Computed values

crystal, symmetry, theory, remark, highest zone-center phonon frequency [cm⁻¹]
As1 Ba1 H1 Mg1, P3m1, DFT (PBEsol), without LO-TO splitting, 854